DFT results

With WC, we obtain for pyrite-type MgTe₂ (Pa3̄, no. 205) (+3% biaxial strain in the (111) plane) (remark: doubtful) a hole mass (harmonic mean over directions) of 0.514 m_e.

With DFT-PBEsol, we obtain for BaPb₂Zr₃O₉ (Amm2, no. 38) (remark: doubtful) a hole mass (harmonic mean over directions) of 1.562 m_e.

With DFT-PBEsol, we obtain for a sheet of In4TeSe2S a hole mass (harmonic mean over directions) of 0.239 m_e.

Calculations on Ge₃Hf₃N₈ (P6̄, no. 174) (-2% biaxial strain in the (0001) plane) with DFT-PBE yield a hole mass (harmonic mean over directions) of 1.461 m_e, an energy relative to the unstrained cell of 9.781 meV/atom and a mean in-plane stress, positive in tension of -4.988 GPa.